formula  case  functional  restoring force on the CuBr group at t = 22.05 fs [eV/Å]  restoring force on the CuBr group at t = 43.8 fs [eV/Å]  restoring force on the CuBr group at t = 66.62 fs [eV/Å]  restoring force on the CuBr group at t = 93.24 fs [eV/Å]  restoring force on the CuBr group at t = 128.9 fs [eV/Å]  restoring force on the CuBr group at t = 168.9 fs [eV/Å]
Br-modified Cu(111) (4.6 Br nm⁻² added to the bare surface)  recoil ejection of CuBr from the surface, CuBr with its shared ligands kicked outward normal to the surface, its Cu bonded to 9 surface Cu atoms and its Br atoms making 2 bonds to surface Cu, Cu 2.02 Å under the uppermost atom, 0.66 nm², 0 K, one run at 5.127 eV recoil  r²SCAN molecular dynamics  1.65  1.65  1.68  1.57  1.39  1.09